DFT results

1. hydroxylated wurtzite ZnO(101̄0) (OH_t 3.0 nm⁻², OH_br 3.0 nm⁻², H₂O 3.0 nm⁻²), adsorbed product of the step O-H* + AlCl3 → O-AlCl2* + HCl, 0.75 nm⁻² coverage: r²SCAN on r²SCAN+rVV10 geometries (remark: the product may have lower forms) ΔE_vac (adsorbate-covered minus adsorbate-free surface) 0.68 eV
2. β-Si₃N₄(0001) surface with 6.0 NH₂ and 6.0 NH groups per nm², adsorbed product of the step N-H* + VOCl3 → N-VOCl2* + HCl, 0.67 nm⁻² coverage: r²SCAN on r²SCAN+rVV10 geometries (remark: the product may have lower forms) ΔE_vac (adsorbate-covered minus adsorbate-free surface) 0.92 eV